Within ωB97X-D3(BJ), CrO2Cl2 + CH3OH → Cr(OHCH2O)(OH)Cl2 (addition, gas phase) is found to have a ΔS_rxn at 298 K and 1 bar of -153.8 J/(mol K) and a reaction zero-point energy change ΔE_ZPE of 9.0 kJ/mol.
The complex formed by a nitrogen-on-oxygen substitution and a lithium interstitial (N_O–Li_i) in low quartz (SiO2) (net spin 1 μB at charge -1 and 0 μB at charge -2, in a metastable form at charge -2) was studied in r²SCAN (remark: one charge is never the lowest (negative U); the pair isn't bound at some charges; one vibration describes it poorly; from an extrapolated curve; such barriers missed their lab check, and real ones can be far lower), where its Marcus-theory energy barrier to electron capture, initial charge -1 equals 0.42 eV and its Marcus barrier for hole capture in charge state -2 equals 2.01 eV.
A ruthenium-on-aluminum substitution (Ru_Al) in monoclinic Al7BN8 (Cm) (an ordered alloy, on the 4b site with 4 N neighbours at a mean 1.90 Å) was studied in r2SCAN with HSE06 band edges, where its maximum stable charge state, q_max equals 3 e and its lowest stable defect charge state equals -3 e.
Within harmonic transition-state theory on r2SCAN+rVV10//rev-vdW-DF2, the Si3H8* → SiH3SiH2* + SiH3* step on Si-terminated NiSi2(111) already holding 7.8 CO* per nm² (1.15 nm² cell) (remark: the same calculation in rev-vdW-DF2 missed its lab check on clean surfaces' barriers; the layer has a lower arrangement that the search missed; counts from the reactant's rearranged layer; the top may be too high, as its layer is in a higher form than the reactant's; the layer is metastable; only an estimate, as no saddle converged) is found to have a log10 of the probability of reaction per impinging gas molecule at 300 °C, provided the layer does not block it of -14.8.